Computed values

| formula | symmetry | system | functional | remark | result |
|---|---|---|---|---|---|
| RuNO2F6 | Cmmm | external pressure of 3 GPa | r2SCAN+D3(BJ) | - | calculated E_gap 1.87 eV |
| CdHgZnSe3 | P3m1 | - | r2SCAN | - | calculated density 6.321 g/cm³; mean NN distance 2.558 Å; unit-cell edge length a 4.223 Å; lattice constant c 10.46 Å; mean distance d_avg of the 4 nearest atoms from the Se site 2.599 Å |
| TiBiS2 | P-6m2 | at the lattice parameters of TiBiSe2 | LDA | - | D(E) averaged from about 0.2 eV below to about 0.2 eV above E_F 0.805 states/eV per atom; mean Fermi velocity ⟨v_F⟩ 3.587 10⁵ m/s; highest spin magnetic moment among all atomic sites 0.000 Bohr magnetons; spin polarisation of the electronic states near the Fermi level 1.00 % |
| LiYRhSb | F-43m | - | PBEsol | - | effective mass of electrons 0.40 m₀ |
| HfNi2Si2 | I4/mmm | - | PBEsol | - | ρ_ph(300 K) in the ab plane 15.23 μΩ-cm; phonon contribution to the c-axis resistivity at 300 K 8.447 μΩ-cm; total EPC strength λ 0.290; electron mean free path (EMFP) at 300 K 8.778 nm |
| Rh10SnPb | C2/m | - | PBEsol | doubtful: it relaxed to a cell whose proportions differ from the given one's by over 8% | D(E) averaged from about 0.4 eV below to about 0.4 eV above E_F 1.230 states/eV per atom; isotropic shear modulus μ (Hill approximation) 99.95 GPa; E_VRH 263.4 GPa; max. Γ phonon freq. (computed cell) 232.1 cm⁻¹; ΔE_mix vs. Cmmm Rh5Sn and Cmmm Rh5Pb 2.108 meV per atom; Poisson's ratio (Hill) 0.318 |
| BaCu2As2 | P4/mmm | - | PBEsol | - | D(E) averaged from about 0.2 eV below to about 0.2 eV above E_F 0.390 states/eV per atom; isotropically averaged Drude plasma energy 4.678 eV; in-plane Drude plasma frequency 4.752 eV; Drude ħω_p (c-axis component) 4.527 eV; direction-averaged ρλ 15.51 10⁻¹⁶ Ω m²; resistivity–mean free path product in the basal plane 14.96 10⁻¹⁶ Ω m² |
| LaHf2Al4 | I4/mmm | - | HSE06 | - | lowest ω_opt(Γ) (< 0 if imaginary) 62.23 cm⁻¹ |
| Ba2CuSi | R3m | - | PBEsol | - | D(E) averaged from about 0.2 eV below to about 0.2 eV above E_F 0.774 states/eV per atom; mean Fermi velocity ⟨v_F⟩ 3.104 10⁵ m/s; isotropic shear modulus μ (Hill approximation) 5.90 GPa; E_VRH 15.35 GPa; C11 32.03 GPa; C12 -1.21 GPa |
| HfTa3C4 | Pm-3m | - | PET-OMat-S (machine-learned potential) | - | isotropic shear modulus μ (Hill approximation) 184.9 GPa; E_VRH 457.4 GPa; C11 623.3 GPa; C12 123.4 GPa; C44 150.8 GPa; Poisson's ratio (Hill) 0.237 |
| Cd3FeCu2O6 | C2/m | - | LDA | - | D(E) averaged from about 0.4 eV below to about 0.4 eV above E_F 0.314 states/eV per atom; spin polarisation of the electronic states near the Fermi level -54.96 %; highest spin magnetic moment among all atomic sites 2.622 Bohr magnetons |
| YCuZn | C2/m | - | r2SCAN | - | total EPC strength λ 0.499; electron mean free path (EMFP) at 300 K 4.428 nm |
| B2AsP | R3m | (1+1) SL | GFN1-xTB (tight binding) | - | cell volume per atom 12.5 A^3/atom |
| TiSiC2 | P-4m2 | external pressure of 1.5 GPa | PET-OMat-S (machine-learned potential) | - | cell volume per atom 11.9 A^3/atom |
| Mn2NiPt9 | P-3m1 | (0001) in-plane biaxial strain of +2.4% | PBEsol | without LO-TO splitting | highest optical phonon frequency at Γ 219 cm⁻¹ |
| Mg2HgZn5S8 | P3m1 | - | PBEsol | - | formation energy per atom -0.88 eV per atom |